Compound & Symmetry & System & Functional & Remark & Result \\
\hline
L1₁-ordered CuPt & - & - & RPBE + Boltzmann transport & the same calculation in r2SCAN missed its lab check & electrical resistivity due to phonon scattering at 673 K, current along a 7.57 uOhm cm; phonon-limited electrical resistivity along c at 673 K 11.5 uOhm cm; direction-averaged phonon-limited resistivity at 673 K 8.55 uOhm cm \\
Ni5Ga3 & Cmmm & with the a axis shorter than b & PBEsol + Boltzmann transport & the same calculation in r2SCAN missed its lab check & electrical resistivity due to phonon scattering at 673 K, current along a 28.5 uOhm cm; b-axis phonon-limited resistivity at 673 K 39.2 uOhm cm; phonon-limited electrical resistivity along c at 673 K 31.4 uOhm cm; direction-averaged phonon-limited resistivity at 673 K 32.5 uOhm cm \\
CdCu2 Laves phase & P63/mmc & - & r2SCAN + SOC + Boltzmann transport & the same calculation in r2SCAN missed its lab check & electrical resistivity due to phonon scattering at 673 K, current along a 15.1 uOhm cm; phonon-limited electrical resistivity along c at 673 K 19.6 uOhm cm; direction-averaged phonon-limited resistivity at 673 K 16.4 uOhm cm \\
CaPd2P2 & I4/mmm & - & PBEsol + Boltzmann transport & the same calculation in r2SCAN missed its lab check & electrical resistivity due to phonon scattering at 673 K, current along a 63.5 uOhm cm; phonon-limited electrical resistivity along c at 673 K 25.6 uOhm cm; direction-averaged phonon-limited resistivity at 673 K 42.5 uOhm cm \\
V2B3 & Cmcm & - & RPBE + Boltzmann transport & the same calculation in r2SCAN missed its lab check & electrical resistivity due to phonon scattering at 673 K, current along a 38.8 uOhm cm; b-axis phonon-limited resistivity at 673 K 47.5 uOhm cm; phonon-limited electrical resistivity along c at 673 K 30.5 uOhm cm; direction-averaged phonon-limited resistivity at 673 K 37.7 uOhm cm \\
IrZr & Cmcm & - & RPBE + Boltzmann transport & the same calculation in r2SCAN missed its lab check & electrical resistivity due to phonon scattering at 673 K, current along a 19.3 uOhm cm; b-axis phonon-limited resistivity at 673 K 105 uOhm cm; phonon-limited electrical resistivity along c at 673 K 37.5 uOhm cm; direction-averaged phonon-limited resistivity at 673 K 34.0 uOhm cm \\
hexagonal vanadium disilicide & - & - & RPBE + Boltzmann transport & the same calculation in r2SCAN missed its lab check & electrical resistivity due to phonon scattering at 673 K, current along a 143 uOhm cm; phonon-limited electrical resistivity along c at 673 K 72.8 uOhm cm; direction-averaged phonon-limited resistivity at 673 K 108 uOhm cm \\
hcp titanium & - & - & r2SCAN + Boltzmann transport & the lattice has imaginary phonons at 295 K in one or more functionals; the mean free path is too short for Boltzmann transport to be reliable & electrical resistivity due to phonon scattering at 673 K, current along a 110 uOhm cm; phonon-limited electrical resistivity along c at 673 K 106 uOhm cm; direction-averaged phonon-limited resistivity at 673 K 109 uOhm cm \\
LiC6 & P6/mmm & - & PBEsol + Boltzmann transport & the same calculation in r2SCAN missed its lab check & electrical resistivity due to phonon scattering at 673 K, current along a 12.3 uOhm cm; phonon-limited electrical resistivity along c at 673 K 79.3 uOhm cm; direction-averaged phonon-limited resistivity at 673 K 17.2 uOhm cm \\
Co2ScSi2 & I4/mmm & - & r2SCAN + Boltzmann transport & this method missed its lab check & electrical resistivity due to phonon scattering at 673 K, current along a 46.7 uOhm cm; phonon-limited electrical resistivity along c at 673 K 22.2 uOhm cm; direction-averaged phonon-limited resistivity at 673 K 34.2 uOhm cm \\
Pd5Ca & P6/mmm & - & r2SCAN + SOC + Boltzmann transport & the same calculation in r2SCAN missed its lab check & electrical resistivity due to phonon scattering at 673 K, current along a 54.7 uOhm cm; phonon-limited electrical resistivity along c at 673 K 40.1 uOhm cm; direction-averaged phonon-limited resistivity at 673 K 48.8 uOhm cm \\
TiAl3-type Ni3Ta & - & - & r2SCAN + SOC + Boltzmann transport & the same calculation in r2SCAN missed its lab check & electrical resistivity due to phonon scattering at 673 K, current along a 21.3 uOhm cm; phonon-limited electrical resistivity along c at 673 K 28.9 uOhm cm; direction-averaged phonon-limited resistivity at 673 K 23.4 uOhm cm \\
C14 Laves phase Cu3Mg2Si & - & - & RPBE + Boltzmann transport & the same calculation in r2SCAN missed its lab check & electrical resistivity due to phonon scattering at 673 K, current along a 29.8 uOhm cm; phonon-limited electrical resistivity along c at 673 K 13.2 uOhm cm; direction-averaged phonon-limited resistivity at 673 K 21.0 uOhm cm \\
tr6-calcium disilicide & - & - & r2SCAN + Boltzmann transport & this method missed its lab check & electrical resistivity due to phonon scattering at 673 K, current along a 66.6 uOhm cm; phonon-limited electrical resistivity along c at 673 K 73.5 uOhm cm; direction-averaged phonon-limited resistivity at 673 K 68.8 uOhm cm \\
Nb3Be2 & P4/mbm & - & r2SCAN + Boltzmann transport & this method missed its lab check; the mean free path is too short for Boltzmann transport to be reliable & electrical resistivity due to phonon scattering at 673 K, current along a 116 uOhm cm; phonon-limited electrical resistivity along c at 673 K 67.6 uOhm cm; direction-averaged phonon-limited resistivity at 673 K 93.5 uOhm cm \\
Rh2CaGe2 & I4/mmm & - & PBEsol + Boltzmann transport & the same calculation in r2SCAN missed its lab check & electrical resistivity due to phonon scattering at 673 K, current along a 40.9 uOhm cm; phonon-limited electrical resistivity along c at 673 K 21.2 uOhm cm; direction-averaged phonon-limited resistivity at 673 K 31.2 uOhm cm \\
Rh3Y2Ge & R-3m & - & r2SCAN + SOC + Boltzmann transport & the same calculation in r2SCAN missed its lab check & electrical resistivity due to phonon scattering at 673 K, current along a 95.9 uOhm cm; phonon-limited electrical resistivity along c at 673 K 38.9 uOhm cm; direction-averaged phonon-limited resistivity at 673 K 64.5 uOhm cm \\
cuprostibite (dicopper antimonide) & - & - & PBEsol + Boltzmann transport & the same calculation in r2SCAN missed its lab check & electrical resistivity due to phonon scattering at 673 K, current along a 19.6 uOhm cm; phonon-limited electrical resistivity along c at 673 K 23.6 uOhm cm; direction-averaged phonon-limited resistivity at 673 K 20.8 uOhm cm \\
D022 vanadium trialuminide & - & Al3Ti-type structure & RPBE + Boltzmann transport & the same calculation in r2SCAN missed its lab check & electrical resistivity due to phonon scattering at 673 K, current along a 91.2 uOhm cm; phonon-limited electrical resistivity along c at 673 K 50.4 uOhm cm; direction-averaged phonon-limited resistivity at 673 K 71.8 uOhm cm \\
Al2Zn2Ca & I4/mmm & - & RPBE + Boltzmann transport & the same calculation in r2SCAN missed its lab check & electrical resistivity due to phonon scattering at 673 K, current along a 21.0 uOhm cm; phonon-limited electrical resistivity along c at 673 K 29.5 uOhm cm; direction-averaged phonon-limited resistivity at 673 K 23.2 uOhm cm \\
Ni3Li5N3 & P-62m & - & RPBE + Boltzmann transport & the same calculation in r2SCAN missed its lab check & electrical resistivity due to phonon scattering at 673 K, current along a 162 uOhm cm; phonon-limited electrical resistivity along c at 673 K 2.89 uOhm cm; direction-averaged phonon-limited resistivity at 673 K 8.37 uOhm cm \\
orthorhombic molybdenum monoboride & - & - & RPBE + Boltzmann transport & the same calculation in r2SCAN missed its lab check & electrical resistivity due to phonon scattering at 673 K, current along a 44.6 uOhm cm; b-axis phonon-limited resistivity at 673 K 35.4 uOhm cm; phonon-limited electrical resistivity along c at 673 K 30.0 uOhm cm; direction-averaged phonon-limited resistivity at 673 K 35.7 uOhm cm \\
In3Ni2 & P-3m1 & - & PBEsol + Boltzmann transport & the same calculation in r2SCAN missed its lab check & electrical resistivity due to phonon scattering at 673 K, current along a 14.9 uOhm cm; phonon-limited electrical resistivity along c at 673 K 21.8 uOhm cm; direction-averaged phonon-limited resistivity at 673 K 16.7 uOhm cm \\
CrB-type ScSi & Cmcm & - & RPBE + Boltzmann transport & the same calculation in r2SCAN missed its lab check & electrical resistivity due to phonon scattering at 673 K, current along a 126 uOhm cm; b-axis phonon-limited resistivity at 673 K 80.2 uOhm cm; phonon-limited electrical resistivity along c at 673 K 23.2 uOhm cm; direction-averaged phonon-limited resistivity at 673 K 47.2 uOhm cm \\
Pt2CuIn & P4/mmm & - & PBEsol + Boltzmann transport & the same calculation in r2SCAN missed its lab check & electrical resistivity due to phonon scattering at 673 K, current along a 20.3 uOhm cm; phonon-limited electrical resistivity along c at 673 K 12.4 uOhm cm; direction-averaged phonon-limited resistivity at 673 K 16.8 uOhm cm \\
AlTa2C MAX phase & - & - & PBEsol + Boltzmann transport & the same calculation in r2SCAN missed its lab check & electrical resistivity due to phonon scattering at 673 K, current along a 24.9 uOhm cm; phonon-limited electrical resistivity along c at 673 K 123 uOhm cm; direction-averaged phonon-limited resistivity at 673 K 33.9 uOhm cm \\
tetragonal tungsten disilicide & - & - & r2SCAN + Boltzmann transport & this method missed its lab check & electrical resistivity due to phonon scattering at 673 K, current along a 32.8 uOhm cm; phonon-limited electrical resistivity along c at 673 K 21.7 uOhm cm; direction-averaged phonon-limited resistivity at 673 K 28.1 uOhm cm \\
Hf2Si & I4/mcm & - & r2SCAN + Boltzmann transport & this method missed its lab check & electrical resistivity due to phonon scattering at 673 K, current along a 75.4 uOhm cm; phonon-limited electrical resistivity along c at 673 K 29.4 uOhm cm; direction-averaged phonon-limited resistivity at 673 K 49.5 uOhm cm \\
LuGe2 & Cmcm & - & RPBE + Boltzmann transport & the same calculation in r2SCAN missed its lab check & electrical resistivity due to phonon scattering at 673 K, current along a 55.8 uOhm cm; b-axis phonon-limited resistivity at 673 K 90.0 uOhm cm; phonon-limited electrical resistivity along c at 673 K 39.1 uOhm cm; direction-averaged phonon-limited resistivity at 673 K 55.0 uOhm cm \\
CaNi2Si2 & I4/mmm & - & r2SCAN + Boltzmann transport & this method missed its lab check & electrical resistivity due to phonon scattering at 673 K, current along a 32.7 uOhm cm; phonon-limited electrical resistivity along c at 673 K 29.8 uOhm cm; direction-averaged phonon-limited resistivity at 673 K 31.7 uOhm cm \\
Al2Ti & Cmmm & with the a axis shorter than b & r2SCAN + Boltzmann transport & this method missed its lab check & electrical resistivity due to phonon scattering at 673 K, current along a 30.5 uOhm cm; b-axis phonon-limited resistivity at 673 K 43.6 uOhm cm; phonon-limited electrical resistivity along c at 673 K 54.2 uOhm cm; direction-averaged phonon-limited resistivity at 673 K 40.5 uOhm cm \\
D022 tantalum trialuminide & - & Al3Ti-type structure & RPBE + Boltzmann transport & the same calculation in r2SCAN missed its lab check & electrical resistivity due to phonon scattering at 673 K, current along a 58.3 uOhm cm; phonon-limited electrical resistivity along c at 673 K 49.5 uOhm cm; direction-averaged phonon-limited resistivity at 673 K 55.0 uOhm cm \\